DFT results

An O atom (bonded to 2 In and 2 Zn; 2.73 Å from the defect) at an O vacancy holding two H (charge +2; as one H on metal and a hydroxyl; the missing O was bonded to 1 In and 3 Zn; nearest metals Zn at 1.9 Å, In at 1.9 Å, Zn at 2.0 Å, Zn at 3.1 Å and Zn at 3.2 Å) in amorphous InGaZnO4 of low density (4.75 g/cm³) was studied in LAK on r2SCAN geometries (remark: such values missed their lab check; a learned potential made the glass), where its NQCC C_Q for ¹⁷O equals 2.16 MHz.